{"compound": "quartz-type aluminum arsenate", "system": "-0.8% strain applied along the [0001] axis", "method": "PET-OMat-S (machine-learned potential)", "energy relative to the unstrained structure [meV per atom]": 0.193, "tension-positive uniaxial stress [GPa]": -0.552}
{"compound": "ordered Cd0.5Zn0.5O", "space_group": "R3m", "method": "MACE-MPA-0 (machine-learned potential)", "remark": "without LO-TO splitting", "highest phonon wavenumber at q = 0 (without LO–TO splitting) [cm-1]": 517}
{"compound": "ZrTaGe2", "space_group": "R-3m", "method": "DFT (PBE)", "density [g cm⁻³]": 8.988, "mean distance to the closest neighbouring atom [angstrom]": 2.661, "lattice parameter a [angstrom]": 3.792, "lattice parameter c [angstrom]": 18.58, "Ge-site bond length averaged over the 6 nearest neighbours [angstrom]": 2.682}
{"compound": "Cu2CoAl intermetallic", "space_group": "P3m1", "system": "in the unit cell of Ir2CoAl", "method": "DFT (PBEsol)", "directionally averaged resistivity–mean free path product [10⁻¹⁶ Ω m²]": 11.52, "product of resistivity and electron mean free path in the ab plane [10⁻¹⁶ Ω m²]": 11.60, "c-axis resistivity scaling figure of merit (ρ_0λ) [10⁻¹⁶ Ω m²]": 11.37}